A neutral Ge interstitial in ScRu2Ge2 in I4/mmm (25-atom cell, from the pure elements) was studied in optB88-vdW (remark: doubtful: it includes the strain energy of another functional's geometry), where its formation energy equals 2.23 eV.
Within PBEsol, orthorhombic Ni3Rh2 in Immm (remark: without LO-TO splitting) is found to have a highest zone-center phonon of 261 cm-1.